Relaxed structures from a DFT study of the gas-phase protolysis Ta(CH3O)3Cl2 + CH3OH → Ta(CH3O)4Cl + HCl

They can include metastable forms and fragments. Learned potentials proposed many of the starting structures.

A free molecule (4 C, 1 Cl, 12 H, 4 O and 1 Ta atoms, singlet), relaxed in ωB97X-D3(BJ):
22
pbc="F F F"
Ta -0.099 0.146 -0.096
C -0.221 -0.635 -3.188
H -0.798 0.266 -3.459
H 0.715 -0.65 -3.773
H -0.811 -1.531 -3.443
O 0.066 -0.627 -1.819
C 2.884 -0.359 -0.508
H 3.612 0.447 -0.692
H 3.365 -1.135 0.111
H 2.581 -0.803 -1.471
O 1.768 0.167 0.179
C -1.451 -1.736 1.893
H -0.846 -2.55 2.324
H -1.434 -0.872 2.578
H -2.488 -2.089 1.778
O -0.935 -1.385 0.626
C -0.945 2.338 2.062
H -0.124 2.892 2.547
H -1.423 2.987 1.309
H -1.691 2.071 2.83
O -0.445 1.182 1.452
Cl -1.281 1.876 -1.239

The reactants' complex (4 C, 2 Cl, 13 H, 4 O and 1 Ta atoms, singlet), relaxed in ωB97X-D3(BJ):
24
pbc="F F F"
Ta -0.348 0.129 0.356
C -1.206 2.537 2.139
H -1.253 3.234 1.287
H -0.631 2.991 2.961
H -2.229 2.319 2.485
O -0.583 1.339 1.74
C 2.413 1.221 -0.671
H 2.894 1.835 0.108
H 3.192 0.631 -1.183
H 1.92 1.889 -1.396
O 1.472 0.361 -0.083
C -0.552 -2.75 1.616
H -1.648 -2.799 1.506
H -0.277 -3.009 2.651
H -0.086 -3.477 0.929
O -0.103 -1.455 1.321
Cl -2.696 -0.483 0.167
Cl -0.852 1.841 -1.283
C 0.422 -1.015 -2.648
H 0.173 -1.772 -3.406
H 1.456 -1.153 -2.313
H 0.29 0 -3.051
O -0.414 -1.204 -1.494
H -1.354 -1.211 -1.736
